First-principles data

According to r2SCAN meta-GGA, BaLa3As3S [P4/mmm, no. 123] has a theoretical density of 5.52 g/cm^3, a formation energy ΔE_cp relative to the most competing phases of 114 meV atom⁻¹, an E_coh of 5.05 eV/atom and a density of states at the Fermi energy of 0.04 per eV per atom.
According to r2SCAN meta-GGA, Ge12Si5 [Fd-3m, no. 227] (no spin) has a theoretical density of 3.92 g/cm^3 and an E_coh of 4.05 eV/atom.
According to r2SCAN+rVV10, LaBiO2 [P-1] has a theoretical density of 7.77 g/cm^3, a formation energy ΔE_cp relative to the most competing phases of 45 meV atom⁻¹, an E_coh of 5.71 eV/atom and a density of states at the Fermi energy of 0.04 per eV per atom.
According to r2SCAN meta-GGA, Li3AlS2 [P-3m1, no. 164] has a theoretical density of 1.80 g/cm^3, a formation energy ΔE_cp relative to the most competing phases of 494 meV atom⁻¹ and an E_coh of 3.21 eV/atom.
At the r2SCAN meta-GGA level, HfVZn2 [R3m, no. 160] shows a theoretical density of 9.61 g/cm^3, a formation energy ΔE_cp relative to the most competing phases of 12 meV atom⁻¹, an E_coh of 3.70 eV/atom and a density of states at the Fermi energy of 0.49 per eV per atom.
According to r2SCAN meta-GGA, Ni2Pd3Cu [C2/m, no. 12] has a theoretical density of 10.55 g/cm^3, a formation energy ΔE_cp relative to the most competing phases of 44 meV atom⁻¹, an E_coh of 4.26 eV/atom and a density of states at the Fermi energy of 0.74 per eV per atom.
At the r2SCAN+rVV10 level, PdTe4 [P21/m] shows a theoretical density of 7.62 g/cm^3, a formation energy ΔE_cp relative to the most competing phases of 47 meV atom⁻¹, an E_coh of 3.05 eV/atom and a density of states at the Fermi energy of 0.50 per eV per atom.
According to HSE06+D3, Cu2CoSe3 [P63/mmc, no. 194] has a theoretical density of 6.79 g/cm^3.
According to r2SCAN+rVV10, CdMoTe2 [Cm, no. 8] has a theoretical density of 6.33 g/cm^3, a formation energy ΔE_cp relative to the most competing phases of 57 meV atom⁻¹, an E_coh of 3.41 eV/atom and a density of states at the Fermi energy of 0.27 per eV per atom.
According to r2SCAN meta-GGA, YMgGaO4 [P-1, no. 2] has a theoretical density of 4.79 g/cm^3 and an E_coh of 5.84 eV/atom.
According to r2SCAN+U, SrLa2MnO6 [P-1] has a theoretical density of 6.31 g/cm^3 and a formation energy ΔE_cp relative to the most competing phases of 9 meV atom⁻¹.
According to r2SCAN+rVV10, HoMnPS [P4/nmm] has a theoretical density of 5.91 g/cm^3, a formation energy ΔE_cp relative to the most competing phases of 161 meV atom⁻¹ and a density of states at the Fermi energy of 0.13 per eV per atom.
According to r2SCAN+U, RuV2O5 [R-3m, no. 166] has a theoretical density of 5.06 g/cm^3, a formation energy ΔE_cp relative to the most competing phases of 256 meV atom⁻¹ and a density of states at the Fermi energy of 0.16 per eV per atom.
At the r2SCAN meta-GGA level, calcium carbonate (CaCO3) [P63/mmc, no. 194] shows a theoretical density of 2.24 g/cm^3, a formation energy ΔE_cp relative to the most competing phases of 108 meV atom⁻¹ and an E_coh of 5.97 eV/atom. In experiments on CaCO3 (R-3c), the cohesive energy is 2849.3 kJ/mol (298.15 K, enthalpy of atomisation at 298 K). In experiments on CaCO3 (vaterite), the density is 2.645 g/cm³ (298 K).
According to r2SCAN meta-GGA, Ta8Zn11 [P-6m2] (no spin) has a theoretical density of 12.59 g/cm^3, an E_coh of 4.36 eV/atom and a density of states at the Fermi energy of 0.352 per eV per atom.
According to r2SCAN meta-GGA, orthorhombic silver indium sulfide has a theoretical density of 4.83 g/cm^3, a formation energy ΔE_cp relative to the most competing phases of -31 meV atom⁻¹ and an E_coh of 3.37 eV/atom. As measured, AgInS2 (chalcopyrite, I-42d) has a density of 5 g/cm³ (X-ray).